r2SCAN+rVV10 run on 2H-WSe2 (P63/mmc), interstitial Ni finished: distance from the Ni atom to its nearest neighbour, Se (charge +1) = 2.24 Å